DFT-r2SCAN run on In3Ga2AlN6 (No. 156) finished: hole mass (harmonic mean over directions) = 0.369 m_e, shear modulus (Hill average) = 74.68 GPa, Young's modulus (Hill average) = 194.4 GPa, elastic constant C11 = 265.5 GPa, elastic constant C12 = 110.5 GPa
DFT (LDA) run on GeBi2Sb2S7 (P3m1) finished: hole mass (harmonic mean over directions) = 0.401 m_e
DFT-PBE run on HfTi3O8 (No. 8), (001)-plane biaxial strain: -0.75% finished: hole mass (harmonic mean over directions) = 1.479 m_e, energy relative to the unstrained cell = 1.135 meV/atom, mean in-plane stress, positive in tension = -1.845 GPa
DFT-PBEsol run on CdB2HfO6 (R-3) finished: hole mass (harmonic mean over directions) = 1.128 m_e
DFT-PBEsol run on α-AlH3, (0001)-plane biaxial strain: -2.4% finished: hole mass (harmonic mean over directions) = 1.254 m_e, energy relative to the unstrained cell = 2.958 meV/atom, mean in-plane stress, positive in tension = -2.097 GPa
DFT-PBE run on Co2SbAsS2 (P21), +1.6% biaxial strain in the (001) plane, other dimensions held finished: hole mass (harmonic mean over directions) = 0.542 m_e, energy relative to the unstrained cell = 7.442 meV/atom, mean in-plane stress, positive in tension = 4.722 GPa
revPBE run on Al2PAs (Ima2) finished: hole mass (harmonic mean over directions) = 0.309 m_e
DFT-r2SCAN run on tetragonal ZrOS, +1% axial strain in the [110] direction finished: hole mass (harmonic mean over directions) = 0.485 m_e, energy relative to the unstrained cell = 1.052 meV/atom, uniaxial stress, positive in tension = 2.521 GPa
DFT (LDA) run on Hg11Ga4P4Cl16 (No. 12), +2% axial strain in the [001] direction (remark: doubtful) finished: hole mass (harmonic mean over directions) = 2.958 m_e
DFT-PBEsol run on Zn2SSe (P3m1), +3% uniaxial strain along [11-20], other dimensions held finished: hole mass (harmonic mean over directions) = 0.351 m_e, energy relative to the unstrained cell = 5.987 meV/atom, uniaxial stress, positive in tension = 3.223 GPa
vdW-DF run on Ba2SnTiO6 (P4/mmm), at 8 GPa (remark: doubtful) finished: hole mass (harmonic mean over directions) = 1.191 m_e
optB88-vdW run on Sr2HfPbO6 (No. 12) finished: hole mass (harmonic mean over directions) = 2.404 m_e
PBEsol+SOC run on WSeS, two-dimensional crystal, uniaxially strained by +2.25% along a shortest lattice vector finished: hole mass (harmonic mean over directions) = 0.334 m_e
DFT-r2SCAN run on AsB3O6 (No. 5), +3% axial strain in the [001] direction finished: hole mass (harmonic mean over directions) = 3.543 m_e, energy relative to the unstrained cell = 4.253 meV/atom, uniaxial stress, positive in tension = 4.607 GPa
PBE+D4 run on MgCdZn3Te5 (No. 160) finished: hole mass (harmonic mean over directions) = 0.261 m_e
DFT-PBEsol run on Hf2Pt2Se3S5, two-dimensional crystal, +0.75% equibiaxial in-plane strain finished: hole mass (harmonic mean over directions) = 0.875 m_e, energy relative to the unstrained cell = 0.911 meV/atom, mean in-plane stress, positive in tension = 0.594 N/m
PBE+D3 run on Al4Se3S (No. 156) finished: hole mass (harmonic mean over directions) = 0.501 m_e, shear modulus (Hill average) = 17.72 GPa, Young's modulus (Hill average) = 44.59 GPa, elastic constant C11 = 93.42 GPa, elastic constant C12 = 25.73 GPa
DFT-PBEsol run on HfPbSiGeO8 (No. 44) finished: hole mass (harmonic mean over directions) = 1.622 m_e
DFT-PBE run on Na2KS3 (No. 38), +2.25% axial strain in the [100] direction finished: hole mass (harmonic mean over directions) = 1.441 m_e, energy relative to the unstrained cell = 1.123 meV/atom, uniaxial stress, positive in tension = 0.723 GPa
DFT-r2SCAN run on ScGaO3 (Pnma) (remark: doubtful) finished: hole mass (harmonic mean over directions) = 1.436 m_e
PBEsol+U run on Hf2TiGeO8 (No. 8) (remark: doubtful) finished: hole mass (harmonic mean over directions) = 4.860 m_e
DFT (LDA) run on Mg8S4Se3Te (No. 156), (0001)-plane biaxial strain: +2.25% finished: hole mass (harmonic mean over directions) = 0.466 m_e
DFT-PBE run on K5Sr2As3 (I4/mmm) (remark: doubtful: the gap is so narrow that the bands may be inverted) finished: hole mass (harmonic mean over directions) = 0.378 m_e
WC run on SnSiO4 (No. 20) finished: hole mass (harmonic mean over directions) = 4.073 m_e
DFT-PBE run on willemite-II Si3N4, -1.2% axial strain in the [111] direction (remark: doubtful) finished: hole mass (harmonic mean over directions) = 1.299 m_e
DFT-PBE run on Cs4HFBr2 (Cmmm), -1.2% biaxial strain in the (010) plane (remark: doubtful) finished: hole mass (harmonic mean over directions) = 6.150 m_e
DFT-r2SCAN run on KYZr2O6 (P4/mmm) finished: hole mass (harmonic mean over directions) = 1.615 m_e
GFN1-xTB (tight binding) run on BN (No. 42) (remark: doubtful) finished: hole mass (harmonic mean over directions) = 1.361 m_e
DFT-PBEsol run on Y2Ga3N5 (No. 166) finished: hole mass (harmonic mean over directions) = 0.655 m_e
r2SCAN+D3(BJ) run on GaAlBN3 (No. 8), at 16 GPa (remark: doubtful) finished: hole mass (harmonic mean over directions) = 0.878 m_e
DFT-PBEsol run on HfSi3C4 (No. 156), at 3 GPa finished: hole mass (harmonic mean over directions) = 0.362 m_e
PBE+D3(BJ) run on W4SSe7 (No. 156) finished: hole mass (harmonic mean over directions) = 0.954 m_e